O diffusion along the (20-21)[1-210] symmetric tilt grain boundary in hcp Ru; RPBE (remark: the same calculation in r2SCAN missed its lab check); energy change on segregation from the lowest-energy site in bulk Ru (negative if energetically favourable): -1.06 eV